Calculated properties

With DFT-PBEsol, we obtain for dolomite CaMgC2O6 in R-3 (at 4 GPa) a relative change in volume ΔV/V0 of -3.903 %.
With DFT (r2SCAN), we obtain for tetragonal CaC₂ (at 5 gigapascals) a relative change in volume ΔV/V0 of -7.037 %.
With DFT-PBEsol, we obtain for rutile MgF₂ in P4₂/mnm (at 3 gigapascals) a relative change in volume ΔV/V0 of -2.751 %.
Calculations on IrO2 in P42/mnm (at 3 GPa) with DFT-PBEsol yield a relative change in volume ΔV/V0 of -0.999 %.
Calculations on tetragonal PbTiO₃ (at 15 gigapascals) with DFT-PBEsol yield a relative change in volume ΔV/V0 of -11.05 %.
Calculations on AlBNP in P3m1 (at 2 gigapascals) with DFT-PBEsol yield a relative change in volume ΔV/V0 of -1.129 %.
With DFT-PBEsol, we obtain for the sodium zinc antimonide NaZnSb in P4/nmm (at 1 gigapascals) a relative change in volume ΔV/V0 of -2.794 %.
With DFT-PBEsol, we obtain for hcp Re (at 6 gigapascals) a relative change in volume ΔV/V0 of -1.437 %.
With DFT-PBEsol, we obtain for ZnSiN2 in P3m1 (at 3 GPa) a relative change in volume ΔV/V0 of -1.561 %.
With DFT-PBEsol, we obtain for delafossite CuAlO₂ in R3̄m (at 4 gigapascals) a relative change in volume ΔV/V0 of -2.186 %.
With DFT-PBEsol, we obtain for δ-Al₃Ni₂ in P3̄m1 (at 6 gigapascals) a relative change in volume ΔV/V0 of -3.799 %.
With DFT-PBEsol, we obtain for the calcium magnesium arsenide CaMg₂As₂ in P3̄m1 (at 3 gigapascals) a relative change in volume ΔV/V0 of -4.969 %.
With DFT-PBEsol, we obtain for LaYO3 in P3m1 (at 6 GPa) a relative change in volume ΔV/V0 of -4.200 %.
With DFT-PBEsol, we obtain for MgZnSSe in P3m1 (at 3 GPa) a relative change in volume ΔV/V0 of -4.451 %.
With rev-vdW-DF2, we obtain for 2H graphite (C) (at 8 gigapascals) a relative change in volume ΔV/V0 of -10.96 %.
Calculations on theta-TaN in P6̄m2 (at 3 gigapascals) with DFT (r2SCAN) yield a relative change in volume ΔV/V0 of -0.816 %.
Calculations on the gallium aluminum antimonide GaAlSb₂ in P4̄m2 (at 6 gigapascals) with DFT-PBEsol yield a relative change in volume ΔV/V0 of -8.775 %.
With DFT-PBEsol, we obtain for hcp Mg in P6₃/mmc (at 0.5 gigapascals) a relative change in volume ΔV/V0 of -1.278 %.
With DFT-PBEsol, we obtain for delafossite ScCuO₂ in R3̄m (at 2.5 gigapascals) a relative change in volume ΔV/V0 of -1.699 %.
Calculations on alpha-MoB2 in P6/mmm (at 8 GPa) with DFT-PBEsol yield a relative change in volume ΔV/V0 of -2.352 %.
With DFT-PBEsol, we obtain for hexagonal WC (at 5 gigapascals) a relative change in volume ΔV/V0 of -1.191 %.
With DFT-PBEsol, we obtain for β-cristobalite SiO₂ in I4̄2d (at 2 gigapascals) a relative change in volume ΔV/V0 of -8.392 %.
Calculations on LaScO3 in P-6m2 (at 6 GPa) with DFT-PBEsol yield a relative change in volume ΔV/V0 of -4.673 %.
With DFT-PBEsol, we obtain for SiC in P3m1 (at 2.5 GPa) a relative change in volume ΔV/V0 of -1.099 %.
With DFT-PBEsol, we obtain for Ti3Al in P63/mmc (at 3 GPa) a relative change in volume ΔV/V0 of -2.331 %.
With DFT-PBEsol, we obtain for AlB2-type HfB₂ (at 10 gigapascals) a relative change in volume ΔV/V0 of -3.517 %.
With DFT (r2SCAN), we obtain for L11 PtCu in R-3m (at 3 GPa) a relative change in volume ΔV/V0 of -1.327 %.
With DFT-PBEsol, we obtain for hcp Ru (at 1.5 gigapascals) a relative change in volume ΔV/V0 of -0.426 %.
With DFT-PBEsol, we obtain for tetragonal PtS (at 10 gigapascals) a relative change in volume ΔV/V0 of -6.167 %.
With DFT-PBEsol, we obtain for α-Ta₂C in P3̄m1 (at 3 gigapascals) a relative change in volume ΔV/V0 of -1.067 %.
Calculations on hexagonal InGaO3 in P63/mmc (at 3 GPa) with DFT-PBEsol yield a relative change in volume ΔV/V0 of -1.530 %.
Calculations on anatase TiO₂ in I4₁/amd (at 7.5 gigapascals) with DFT-PBEsol yield a relative change in volume ΔV/V0 of -3.937 %.